First-principles data

When a native Se interstitial in YCuSe2 (yttrium copper selenide) (space group C2/m, No. 12) (in the growth that favours it most) is calculated with r2SCAN with HSE06 band edges (remark: further charges may be stable), the formation energy (charge 0, Fermi level at VBM) is 2.35 eV, the formation energy (charge -1, Fermi level at VBM) is 4.02 eV and the formation energy (charge -2, Fermi level at VBM) is 5.88 eV.